At the hybrid DFT (HSE06) level, SbGa3P4 (P3m1) shows a formation energy from the elements of -0.19 eV/atom.